Calculated properties

When h-MgO (No. 194) (under 4 GPa pressure) is calculated with PBEsol, the change in volume is -2.858 %. When MoTi3Si3Ge (No. 6) (-3% [100] uniaxial strain, lateral dimensions fixed) is calculated with PET-MAD-S 1.6 (machine-learned potential), the energy relative to the unstrained cell is 5.837 meV/atom and the uniaxial stress, positive in tension is -4.481 GPa. When hcp Ag is calculated with GFN1-xTB (tight binding) (remark: without LO-TO splitting), the highest zone-center phonon frequency is 163 cm-1. When ordered In0.5Al0.5N (No. 8) is calculated with PBEsol, the volume is 12.8 Å³/atom.